Computed values

At the r2SCAN+D3(BJ) level, the neutral Va_{Ag} defect (site 4 of 4) in AgAl [No. 107] (24-atom cell) shows a density of states within about 0.4 eV of the Fermi level of 0.351 states/eV per atom.
At the HISS+SOC level, V4NiPd2 [No. 65] shows a density of states within about 0.4 eV of the Fermi level of 0.646 states/eV per atom and an energy of mixing from V4Ni3 and V4Pd3 in the P6/mmm structure of 2.1 meV/atom.
At the DFT (r2SCAN) level, Sr3Mg4Y [No. 123] shows a density of states within about 0.4 eV of the Fermi level of 0.849 states/eV per atom.
According to HISS, the Pb_{Pd} defect in δ-Pd2Al3 (3.57% Pb) has a density of states within about 0.4 eV of the Fermi level of 0.170 states/eV per atom.